formula  symmetry  system  functional  result
tetragonal KMgBi  P4/nmm, No. 129  -  PBEsol  polycrystalline shear modulus in the Voigt-Reuss-Hill approximation 13.52 GPa; VRH-averaged elastic modulus E 33.59 GPa; elastic stiffness c11 50.41 GPa; elastic stiffness c12 7.02 GPa; elastic stiffness c13 12.42 GPa
trigonal ordered Cd0.5Zn0.5Te  P3m1, No. 156  +1.5% biaxial strain in the (0001) plane  CHGNet 0.3.0 (machine-learned potential)  cell volume per atom 33.1 Å³ per atom